Calculated properties

DFT-r2SCAN gives substitutional Bi on the As site (Bi<sub>As</sub>) in a sheet of Ni<sub>5</sub>AsTe<sub>2</sub> (substitution level 1/4) (remark: doubtful: the reference from which the result counts may be unsound) a ΔA<sub>atom</sub>/A<sub>atom</sub> of 12.26 %.